{"formula": "ordered Sn0.2Si0.3Ge0.5", "sg": "Imm2", "case": "uniaxial strain ε = +1.5% along [010]", "xc": "DFT-PBEsol", "energy relative to the unstrained structure [meV atom⁻¹]": 1.864, "uniaxial stress σ (positive in tension) [GPa]": 1.702}
{"formula": "CoVO4", "sg": "Cmmm", "case": "+1% (100) biaxial strain", "xc": "MACE-MPA-0 (machine-learned potential)", "energy relative to the unstrained structure [meV atom⁻¹]": 1.891, "direction-averaged in-plane stress σip (positive for tension) [GPa]": 2.929}
{"formula": "CdAl2HfO6", "sg": "P-3m1", "case": "+3% equibiaxial strain in (0001), other strain components zero", "xc": "DFT-PBEsol", "energy relative to the unstrained structure [meV atom⁻¹]": 21.26, "direction-averaged in-plane stress σip (positive for tension) [GPa]": 9.343}
{"formula": "Hf2S3O", "sg": "P21", "case": "+2.4% biaxial strain in the (001) plane, other dimensions held", "xc": "DFT-PBE", "remark": "doubtful", "energy relative to the unstrained structure [meV atom⁻¹]": 13.87}
{"formula": "Sc2InN3", "sg": "P4/mmm", "case": "uniaxial strain ε = +4.5% along [001]", "xc": "MACE-MPA-0 (machine-learned potential)", "energy relative to the unstrained structure [meV atom⁻¹]": 16.29, "uniaxial stress σ (positive in tension) [GPa]": 8.653}
{"formula": "ordered Hf0.5Zr0.5O2", "sg": "Pmmn", "case": "+2.4% (001) biaxial strain", "xc": "DFT-PBE", "energy relative to the unstrained structure [meV atom⁻¹]": 20.89, "direction-averaged in-plane stress σip (positive for tension) [GPa]": 12.16}
{"formula": "ordered WS0.25Se1.75", "sg": "P3m1", "case": "uniaxial strain ε = -1% along [11-20]", "xc": "MACE-MPA-0+D3(BJ) (machine-learned potential)", "energy relative to the unstrained structure [meV atom⁻¹]": 1.244, "uniaxial stress σ (positive in tension) [GPa]": -1.993}
{"formula": "silicon(IV) oxide (SiO2)", "sg": "C2", "case": "+2% equibiaxial strain in (001), other strain components zero", "xc": "PET-OMAD-S (machine-learned potential)", "energy relative to the unstrained structure [meV atom⁻¹]": 5.800, "direction-averaged in-plane stress σip (positive for tension) [GPa]": 2.696}
{"formula": "HfZr2S6", "case": "nanosheet, in-plane uniaxial ε = +0.75%, ⊥ shortest lattice translation", "xc": "SevenNet-0 (machine-learned potential)", "energy relative to the unstrained structure [meV atom⁻¹]": 0.410, "uniaxial stress (tension positive) [N/m]": 0.440}
{"formula": "ordered ZnSe0.6Te0.4", "sg": "Imm2", "case": "uniaxial strain ε = +1% along [001]", "xc": "SevenNet-0 (machine-learned potential)", "energy relative to the unstrained structure [meV atom⁻¹]": 0.246, "uniaxial stress σ (positive in tension) [GPa]": 0.309}
{"formula": "Fe2Ni", "sg": "P-3m1", "case": "-1.2% biaxial strain in the (0001) plane", "xc": "CHGNet 0.3.0 (machine-learned potential)", "energy relative to the unstrained structure [meV atom⁻¹]": 2.218, "direction-averaged in-plane stress σip (positive for tension) [GPa]": -2.568}
{"formula": "Ge2Sb2S5", "sg": "Cm", "case": "+1.6% uniaxial strain along [001]", "xc": "PET-OMAD-S (machine-learned potential)", "energy relative to the unstrained structure [meV atom⁻¹]": 0.719, "uniaxial stress σ (positive in tension) [GPa]": 0.642}
{"formula": "tin ditelluride (SnTe2)", "sg": "Fd-3m", "case": "+3% equibiaxial strain in (001), other strain components zero", "xc": "AM05", "remark": "doubtful: it includes the strain energy of another functional's geometry", "energy relative to the unstrained structure [meV atom⁻¹]": -5.765}
{"formula": "SiSn", "sg": "Pmma", "case": "-0.75% biaxial strain in the (001) plane", "xc": "DFT-PBE", "energy relative to the unstrained structure [meV atom⁻¹]": 0.966, "direction-averaged in-plane stress σip (positive for tension) [GPa]": -0.707}
{"formula": "cubic lithium iodide", "case": "-3% (001) biaxial strain", "xc": "MACE-MPA-0+D3(BJ) (machine-learned potential)", "energy relative to the unstrained structure [meV atom⁻¹]": 7.733, "direction-averaged in-plane stress σip (positive for tension) [GPa]": -1.753}
{"formula": "gallium mononitride (GaN)", "case": "-2% (0001) biaxial strain", "xc": "DFT-PBEsol", "energy relative to the unstrained structure [meV atom⁻¹]": 12.87, "direction-averaged in-plane stress σip (positive for tension) [GPa]": -9.226}